monoclinic Al2BiIn2P2Sb (space group Pm), 1 + 1 superlattice; PBEsol; density of states within about 0.4 eV of the Fermi level: 0.197 states/eV per atom
cubic LaTiO3 (space group Pm-3m); PBE; density of states within about 0.4 eV of the Fermi level: 0.395 states/eV per atom